DFT results

Calculations on CoAg3Cu2 (space group P3m1) with DFT-HSE06 (remark: doubtful: it includes the strain energy of another functional's geometry) yield a formation energy of 0.12 eV per atom. With DFT-HSE06, we obtain for francium astatide (space group No. 221) a formation energy of -1.73 eV per atom. With DFT-r2SCAN, we obtain for VTaGe (space group No. 189) a formation energy of -0.43 eV per atom. Calculations on TiCu5 (space group No. 216) with DFT-PBEsol yield a formation energy of -0.02 eV per atom. With DFT-r2SCAN, we obtain for Ca4IrCu (space group C2/c) a formation energy of -0.21 eV per atom. Calculations on FeCoPt (space group Imm2) with SevenNet-0 (machine-learned potential) yield a formation energy of -0.14 eV per atom. With r2SCAN+rVV10+SOC, we obtain for Pb4SnS2Se3 (space group No. 8) (remark: doubtful: it includes the strain energy of another functional's geometry) a formation energy of -0.55 eV per atom. Calculations on Fe4Sb4Se3S (space group P1) with DFT-r2SCAN yield a formation energy of -0.17 eV per atom. Calculations on PdAuSnSb (space group No. 156) with N12 yield a formation energy of -0.31 eV per atom. Calculations on CsLiCdO2 (space group No. 12) with DFT-HSE06 yield a formation energy of -1.30 eV per atom. With DFT-PBEsol, we obtain for La6AlTe2 (space group No. 189) a formation energy of -0.77 eV per atom. With DFT-r2SCAN, we obtain for MgHf2Ti3Ni6 (space group Immm) a formation energy of -0.38 eV per atom. Calculations on Ba5AgZn4 (space group No. 123) with DFT-PBEsol yield a formation energy of -0.14 eV per atom. With DFT-HSE06, we obtain for Ni2BiSbO8 (space group No. 44) (remark: doubtful: it includes the strain energy of another functional's geometry) a formation energy of -0.99 eV per atom. Calculations on CoCu2Al8 (space group No. 12) with SevenNet-l3i5 (machine-learned potential) yield a formation energy of -0.24 eV per atom. Calculations on Hf2NiSi2 (space group No. 127) with DFT-HSE06 yield a formation energy of -0.81 eV per atom.